First-principles data

According to DFT (r2SCAN), RuPt8 (I4/mmm) has a shortest Pt–Pt distance of 2.73 angstrom and a minimum ruthenium–platinum bond distance d_min of 2.76 angstrom.